We ran rVV10 on NiI₂ [No. 12] and found that its volume is 29.6 Å³ per atom.

When BaPbZr₂O₆ [No. 25] (uniaxial strain ∥ [100]: -3.6%) is calculated with DFT-LDA, the electron effective mass is 0.68 electron masses.

When MgZn₅O₆ [No. 156] (uniaxial strain ∥ [11̄00]: +1%) is calculated with rigid-ion Morse (force field), the energy relative to the unstrained cell is 0.362 meV/atom and the uniaxial stress, positive in tension is 1.003 GPa.

We ran DFT (PBE) on AgAuBi₂ [No. 71] (lattice parameters set to AgInBi₂ values) and found that its density of states within about 0.2 eV of the Fermi level is 0.491 states/eV per atom and its mean Fermi velocity is 7.541 10⁵ m/s.